Calculated properties

Calculations on rhombohedral Pt₃TiNi₂Al₉ [R3, No. 146] with SevenNet-l3i5 (machine-learned potential) yield an aggregate shear-wave velocity V_S of 2.324 km s⁻¹ and a Debye temperature derived from elastic moduli of 310.4 K. Calculations on Hf4Zr8Ag3Au [I4/mmm] with SevenNet-l3i5 (machine-learned potential) yield an aggregate shear-wave velocity V_S of 1.712 km s⁻¹ and a Debye temperature derived from elastic moduli of 206.4 K. With PET-MAD-S 1.6 (machine-learned potential), we obtain for Ba2SrCu3As3 [R32] an aggregate shear-wave velocity V_S of 2.446 km s⁻¹ and a Debye temperature derived from elastic moduli of 278.6 K. Calculations on monoclinic Zn₂MgCdS₃Se [Pm, No. 6] with r2SCAN yield an aggregate shear-wave velocity V_S of 2.452 km s⁻¹ and a Debye temperature derived from elastic moduli of 290.5 K. With MACE-MPA-0 (machine-learned potential), we obtain for Mn3Fe4Co [Pmm2] an aggregate shear-wave velocity V_S of 3.049 km s⁻¹ and a Debye temperature derived from elastic moduli of 458.7 K. Calculations on monoclinic K₂HfZrO₆ [Cm, No. 8] with MACE-MPA-0+D3(BJ) (machine-learned potential) yield an aggregate shear-wave velocity V_S of 2.913 km s⁻¹ and a Debye temperature derived from elastic moduli of 397.1 K. Calculations on Y9Al3S2O [P-3m1] with PBEsol yield an aggregate shear-wave velocity V_S of 3.141 km s⁻¹ and a Debye temperature derived from elastic moduli of 360.2 K. With PBEsol, we obtain for trigonal Mn₂AlO₆ [P3̄1m, No. 162] an aggregate shear-wave velocity V_S of 5.020 km s⁻¹ and a Debye temperature derived from elastic moduli of 803.3 K. Calculations on monoclinic Sc₄AsTe₂Se₂ [C2/m, No. 12] with r2SCAN yield an aggregate shear-wave velocity V_S of 2.831 km s⁻¹ and a Debye temperature derived from elastic moduli of 320.3 K. With PET-OMat-S (machine-learned potential), we obtain for trigonal La₆TiNbBi₁₀ [P3̄1m, No. 162] an aggregate shear-wave velocity V_S of 1.655 km s⁻¹ and a Debye temperature derived from elastic moduli of 176.5 K. Calculations on orthorhombic Li₃PTe₄ [Pmn2₁, No. 31] with r2SCAN yield an aggregate shear-wave velocity V_S of 1.415 km s⁻¹ and a Debye temperature derived from elastic moduli of 152.2 K. Calculations on triclinic K₄InGa₃S₈ [P1, No. 1] with MACE-MPA-0 (machine-learned potential) yield an aggregate shear-wave velocity V_S of 2.243 km s⁻¹ and a Debye temperature derived from elastic moduli of 247.1 K. Calculations on FePd4Co3Pt [Cm] with EAM (force field) yield an aggregate shear-wave velocity V_S of 2.301 km s⁻¹ and a Debye temperature derived from elastic moduli of 325.7 K. Calculations on Li2ScInTe4 [Fdd2] with PET-OMAD-S (machine-learned potential) yield an aggregate shear-wave velocity V_S of 1.849 km s⁻¹ and a Debye temperature derived from elastic moduli of 208.6 K. Calculations on orthorhombic Hf₈In₃GaC₄ [Imm2, No. 44] with PET-OMat-S (machine-learned potential) yield an aggregate shear-wave velocity V_S of 2.782 km s⁻¹ and a Debye temperature derived from elastic moduli of 353.4 K. With MACE-MPA-0 (machine-learned potential), we obtain for Pt4Ni3Pd3Cu2 [I4/mmm] an aggregate shear-wave velocity V_S of 2.162 km s⁻¹ and a Debye temperature derived from elastic moduli of 300.8 K.